{"compound": "Sc₄RhCu₂Ga(101̄0) surface", "space_group": "R3̄m, rhombohedral", "system": "5.3-Å-thick slab", "method": "SG4", "D(E) averaged from about 0.2 eV below to about 0.2 eV above EF [states/eV per atom]": 0.825}
{"compound": "YRh2B2C", "space_group": "I4/mmm", "system": "(100) surface, 7.5 Å film", "method": "PBEsol", "D(E) averaged from about 0.2 eV below to about 0.2 eV above EF [states/eV per atom]": 0.346}